Simulation summary

| compound | symmetry | case | method | remark | result |
|---|---|---|---|---|---|
| SnSb (tin antimonide) | - | thin (100)-oriented layer, ≈15 Å thick, Sn → Pb substitution at the outermost Sn sites | WC | doubtful: the average over energy may be far from the value at the Fermi level itself, and can even change the other way | mean density of states in a window of roughly ±0.2 eV centred on E_F 0.445 states/eV per atom |
| ZrN (zirconium nitride) | P63/mmc, hexagonal | (10-10) surface plane, thickness t = 11.0 Å | DFT (PBE) | - | mean density of states in a window of roughly ±0.2 eV centred on E_F 0.368 states/eV per atom |
| MnAlGe (manganese aluminum germanide) | - | thin (001)-oriented layer, ≈12 Å thick, Al → Mg substitution at the outermost Al sites | DFT (PBE) | - | mean density of states in a window of roughly ±0.2 eV centred on E_F 0.399 states/eV per atom; near-E_F spin polarization 12.67 %; maximum local spin moment 1.950 μB |
| RuCoSi4(110) slab | C2/m, monoclinic | thickness t = 3.6 Å | DFT (PBE) | - | mean density of states in a window of roughly ±0.2 eV centred on E_F 0.668 states/eV per atom |
| HfCoNiSi2(100) slab | I-4m2, tetragonal | thickness t = 3.7 Å | DFT (PBE) | - | mean density of states in a window of roughly ±0.2 eV centred on E_F 0.573 states/eV per atom |
| ZrWN2(11-20) slab | P-6m2, hexagonal | thickness t = 7.3 Å | r²SCAN+rVV10 | - | mean density of states in a window of roughly ±0.2 eV centred on E_F 0.267 states/eV per atom |
| Pt2SSe2Te | P3m1 | - | vdW-DF-cx | - | mean density of states in a window of roughly ±0.2 eV centred on E_F 0.271 states/eV per atom |
| FeCoTe2(100) slab | Imm2, orthorhombic | thickness t = 3.9 Å | DFT (PBEsol) | doubtful | mean density of states in a window of roughly ±0.2 eV centred on E_F 1.000 states/eV per atom; near-E_F spin polarization -18.93 %; maximum local spin moment 2.287 μB |